Calculated properties

Formula & Space group & Method & Remark & Net moment [μB/atom] \\
\hline
CuGaGe2P4 & I-42m & HSE06 hybrid DFT & - & 0.0 \\
ScSiTe & P-6m2 & r2SCAN+rVV10 & - & 0.0 \\
AlTaO4 & Cmmm & r2SCAN meta-GGA & - & 0.0 \\
RbK2CoF6 & R-3m & r2SCAN+U & - & 0.0 \\
ZrSnSe2S2 & P-3m1 & r2SCAN+rVV10 & - & 0.0 \\
Cd2PbAs2 & P-3m1 & r2SCAN meta-GGA & - & 0.0 \\
Tc6CoGe & P-6m2 & r2SCAN meta-GGA & - & 0.0 \\
Li2Th(CN2)3 & P6322 & r2SCAN meta-GGA & - & 0.0 \\
Hg3Zn2(PO4)2 & P21/c & r2SCAN+rVV10 & - & 0.0 \\
Sr2RhIr3 & R-3m & GGA-PBEsol & - & 0.0 \\
SrLa2Sn & P4/mmm & r2SCAN meta-GGA & - & 0.3 \\
KMg4InAs4 & I-4m2 & r2SCAN meta-GGA & - & 0.0 \\
MgGa2 & I41/amd & r2SCAN meta-GGA & - & 0.0 \\
Ti3IrBe3Si2 & P-62m & r2SCAN meta-GGA & - & 0.1 \\
Ni2P3S & P21 & r2SCAN meta-GGA & - & 0.0 \\
Lu5Y2Pd4Ag2 & I4/mmm & r2SCAN meta-GGA & the magnetic order is undecided & 0.1 \\
NaMgRhH6 & F-43m & DFT-LDA & - & 0.0 \\
InGa3Se4 & R3m & r2SCAN+rVV10 & - & 0.0 \\
ZrCu2Hg & Fm-3m & r2SCAN+rVV10 & - & 0.0 \\
AsP & Cmc21 & rev-vdW-DF2 & - & 0.0 \\
ThAl2 & P6/mmm & r2SCAN meta-GGA & - & 0.0 \\
Ca2Pd3Be & R-3m & r2SCAN meta-GGA & - & 0.0 \\
SrPo6Te2 & P4/nmm & GGA-PBEsol & - & 0.0 \\
Zr2Hg & I4/mmm & r2SCAN meta-GGA & - & 0.0 \\